Calculated properties

Calculations on Hf_Ir (q = 0) in rhombohedral Al3 Hf2 Ir1 [R3̄m, no. 166] (24-atom cell, from the pure elements) with DFT-PBEsol yield a formation energy of 2.79 eV.
Calculations on a neutral N vacancy in Cs2LiCoC6N6 [Fm-3m] (32-atom cell, from the pure elements) with DFT-r2SCAN yield a formation energy of 4.89 eV.
Calculations on V_Zr (q = 0) (next to 3 Se and 3 Te) in trigonal Pt1 Se2 Te2 Zr1 [P3m1, no. 156] (36-atom cell, from the pure elements) with PET-OMat-S (machine-learned potential) (remark: doubtful: it includes the strain energy of another functional's geometry) yield a formation energy of 4.49 eV.
With DFT (LDA), we obtain for V_Rh (q = 0) (next to 2 Cr and 10 Rh) in tetragonal Cr1 Rh8 [I4/mmm, no. 139] (27-atom cell, Rh-rich) (remark: doubtful: it includes the strain energy of another functional's geometry) a formation energy of 2.88 eV.